| formula | functional | remark | result | lab value |
|---|---|---|---|---|
| junction between KNbO3 and BiGa0.75In0.25O3 on BiGa0.75In0.25O3(001) | a dielectric-dependent hybrid + SOC | this method failed a lab check: barrier for electrons | electron barrier from the first layer into the second 1.275 eV | - |
| junction between ZnTe and MgSeTe (Te fraction 0.25) on InP(001) | HSE06 + SOC | - | electron barrier from the first layer into the second -0.441 eV; hole barrier from the first layer into the second 1.256 eV; computed first layer's gap 2.021 eV; computed second layer's gap 2.836 eV | - |
| junction between MgSeTe (Te fraction 0.0625) and Hg0.125Cd0.875S0.4375Se0.5625 on InP(001) | HSE06 + SOC | - | electron barrier from the first layer into the second -1.428 eV; hole barrier from the first layer into the second -0.405 eV; computed first layer's gap 3.183 eV; computed second layer's gap 1.350 eV | - |
| junction between InGaAs (In fraction 0.3125) and AlGaAs (Al fraction 0.6875) on In0.6875Ga0.3125P(001) | HSE06 + SOC | - | electron barrier from the first layer into the second 0.631 eV; hole barrier from the first layer into the second 0.379 eV; computed first layer's gap 0.822 eV; computed second layer's gap 1.833 eV | - |
| Si0.28125Ge0.71875/Si0.96875Ge0.03125 on Si0.75Ge0.25(001) | HSE06 + SOC | - | electron barrier from the first layer into the second -0.396 eV; hole barrier from the first layer into the second 0.616 eV; computed first layer's gap 0.750 eV; computed second layer's gap 0.970 eV | - |
| Si0.03125Ge0.96875/Si0.375Ge0.625 on Si0.03125Ge0.96875(001) | HSE06 + SOC | - | electron barrier from the first layer into the second -0.210 eV; hole barrier from the first layer into the second 0.203 eV; computed first layer's gap 0.746 eV; computed second layer's gap 0.740 eV | - |
| junction between SiGe (Ge fraction 0.34375) and SiGe (Ge fraction 0.15625) on Si(001) | HSE06 + SOC | - | electron barrier from the first layer into the second -0.070 eV; hole barrier from the first layer into the second 0.196 eV; computed first layer's gap 0.875 eV; computed second layer's gap 1.001 eV | - |
| KTa0.25Nb0.75O3/BiInO3 on BiInO3(001) | a dielectric-dependent hybrid + SOC | this method failed a lab check: barrier for electrons | electron barrier from the first layer into the second 0.944 eV | - |
| junction between MgTe and CdSeTe (Te fraction 0.4375) on CdSe0.5625Te0.4375(001) | HSE06 + SOC | - | electron barrier from the first layer into the second -1.560 eV; hole barrier from the first layer into the second -0.290 eV; computed first layer's gap 3.021 eV; computed second layer's gap 1.172 eV | - |
| AlSb/In0.3125Al0.3125Ga0.375Sb on In0.375Al0.625Sb(001) | HSE06 + SOC | - | electron barrier from the first layer into the second -0.334 eV; hole barrier from the first layer into the second -0.284 eV; computed first layer's gap 1.280 eV; computed second layer's gap 0.661 eV | - |
| junction between SiGe (Ge fraction 0.90625) and ZnS0.5Se0.125Te0.375 on Ge(110) | HSE06 + SOC | this method failed a lab check: barrier for electrons | electron barrier from the first layer into the second 0.275 eV | - |
| junction between MgTe and CdMgTe (Cd fraction 0.625) on Hg0.5Cd0.5Te(001) | HSE06 + SOC | - | electron barrier from the first layer into the second -0.671 eV; hole barrier from the first layer into the second -0.431 eV; computed first layer's gap 2.930 eV; computed second layer's gap 1.828 eV | - |
| In0.625Ga0.375P/AlAs on GaAs(001) | HSE06 + SOC | - | electron barrier from the first layer into the second 0.111 eV; hole barrier from the first layer into the second 0.115 eV; computed first layer's gap 1.745 eV; computed second layer's gap 1.971 eV | - |
| MgS0.3125Te0.6875/CdS0.3125Te0.6875 on MgS0.3125Te0.6875(001) | HSE06 + SOC | - | electron barrier from the first layer into the second -1.166 eV; hole barrier from the first layer into the second -0.472 eV; computed first layer's gap 2.741 eV; computed second layer's gap 1.103 eV | - |
| GaSb/In0.875Al0.125As0.75Sb0.25 on GaSb(001) | HSE06 + SOC | - | electron barrier from the first layer into the second -0.684 eV; hole barrier from the first layer into the second 0.371 eV; computed first layer's gap 0.589 eV; computed second layer's gap 0.276 eV | - |
| junction between CdSTe (Te fraction 0.375) and ZnMgTe (Zn fraction 0.5625) on CdS0.625Te0.375(001) | HSE06 + SOC | - | electron barrier from the first layer into the second 1.277 eV; hole barrier from the first layer into the second -0.228 eV; computed first layer's gap 1.298 eV; computed second layer's gap 2.347 eV | - |
| junction between GaAsP (P fraction 0.5625) and AlP on AlP(001) | HSE06 + SOC | - | electron barrier from the first layer into the second -0.597 eV; hole barrier from the first layer into the second 0.937 eV; computed first layer's gap 1.910 eV; computed second layer's gap 2.250 eV | - |
| junction between Zn0.3125Cd0.6875S0.6875Te0.3125 and Hg0.1875Zn0.8125Se0.8125Te0.1875 on InP(001) | HSE06 + SOC | - | electron barrier from the first layer into the second 0.011 eV; hole barrier from the first layer into the second -0.001 eV; computed first layer's gap 1.421 eV; computed second layer's gap 1.430 eV | - |
| junction between Al0.6875Ga0.3125P0.8125Sb0.1875 and Zn0.75Cd0.25S0.625Se0.375 on Ge(110) | HSE06 + SOC | this method failed a lab check: barrier for electrons | electron barrier from the first layer into the second -0.258 eV | - |
| junction between InAs and GaSb on Al0.125Ga0.875Sb(110) | HSE06 + SOC | - | electron barrier from the first layer into the second 0.925 eV; hole barrier from the first layer into the second -0.588 eV; computed first layer's gap 0.242 eV; computed second layer's gap 0.578 eV | the interface of GaSb with InAs: conduction band offset = 0.88 eV (in size), valence band offset = 0.51 eV (GaSb's edge is the higher, 300 K, from measured broken-gap overlap plus InAs gap) |
| junction between β-Al0.25In0.25Ga1.5O3 and β-(Al0.125Ga0.875)2O3 on β-Al0.25In0.25Ga1.5O3(001) | a dielectric-dependent hybrid + SOC | - | electron barrier from the first layer into the second 0.156 eV; computed first layer's gap 4.929 eV; computed second layer's gap 5.055 eV | - |
| junction between AlAs and GaAsP (P fraction 0.1875) on GaP0.625Sb0.375(001) | HSE06 + SOC | - | electron barrier from the first layer into the second -0.050 eV; hole barrier from the first layer into the second -0.548 eV; computed first layer's gap 1.959 eV; computed second layer's gap 1.361 eV | - |
| junction between KTaO3 and KNbO3 on SrTiO3(001) | a dielectric-dependent hybrid + SOC | this method failed a lab check: barrier for electrons | electron barrier from the first layer into the second -0.672 eV | - |
| junction between Si and SiGe (Ge fraction 0.71875) on Si(110) | HSE06 + SOC | - | electron barrier from the first layer into the second 0.122 eV; hole barrier from the first layer into the second -0.776 eV; computed first layer's gap 1.123 eV; computed second layer's gap 0.469 eV | - |